hydroxylated (1̄11) surface of monoclinic ZrO₂ with 4.5 bridging OH groups per nm², surface Zr atom (bonded to 6 O, and to O of the adsorbate; 1.6 Å below the adsorbate-free surface's top heavy atom; one of 2 alike) beside intact adsorbed Si(OEt)4, 0.75 nm⁻² coverage | HSE06 ΔSCF on r2SCAN+rVV10 geometries (remark: its lab check passed, but had no case like this; a bond of the surface opens; less sure for a transition metal in a compound) | Zr 3d5/2 core-level shift with respect to the substrate line: 0.13 eV